Calculations on SrMg5N2Sb2 (space group I4/mmm) with SCAN (remark: doubtful: the cell and its end members may not have kept one structure) yield a mixing energy relative to Sr<sub>3</sub>NSb and Mg<sub>3</sub>NSb in the Pm-3m structure of 80.08 meV atom⁻¹. Calculations on MgSr<sub>2</sub>NSb (space group P4/mmm, no. 123) with DFT (PBEsol) (remark: doubtful: the cell and its end members may not have kept one structure) yield a mixing energy relative to Sr<sub>3</sub>NSb and Mg<sub>3</sub>NSb in the Pm-3m structure of 18.45 meV atom⁻¹.